First-principles data

With PBEsol, we obtain for a 2D slab of ordered In0.75Ga0.25Se0.75S0.25 (in-plane ε_xx = ε_yy = -0.75%) (remark: doubtful) a hole eff. mass (directional harmonic avg.) of 0.312 m_0. Calculations on Ba2ZrSnO6 (Fm-3m) with r2SCAN (remark: doubtful) yield a hole eff. mass (directional harmonic avg.) of 1.230 m_0. With PBEsol, we obtain for As2 Ga3 P1 (P6_3mc) (+0.8% (10-10) biaxial strain) a hole eff. mass (directional harmonic avg.) of 0.119 m_0, a ΔE vs. the undeformed cell of 1.139 meV/atom and a direction-averaged in-plane stress σ_ip (positive for tension) of 1.250 GPa. With r2SCAN, we obtain for HfSi5C6 (P3m1) a hole eff. mass (directional harmonic avg.) of 0.737 m_0. With PBEsol, we obtain for C6 Si5 Sn1 (C2) (at 5 gigapascals) a hole eff. mass (directional harmonic avg.) of 0.529 m_0. With PBE+D3(BJ), we obtain for Ga4Te2SeS (Pm) a hole eff. mass (directional harmonic avg.) of 0.234 m_0, a G_Hill of 17.36 GPa, a Hill-averaged Young's modulus of 43.44 GPa, a Voigt-Reuss-Hill Poisson ratio ν_VRH of 0.251 and a v_L (polycrystal) of 3.213 km s⁻¹. With r2SCAN, we obtain for potassium hexafluoroarsenate(V) (KAsF6) (R-3) (remark: doubtful) a hole eff. mass (directional harmonic avg.) of 8.249 m_0. Calculations on Al1 Nb1 O6 Pb2 (Pmm2) with r2SCAN yield a hole eff. mass (directional harmonic avg.) of 0.505 m_0.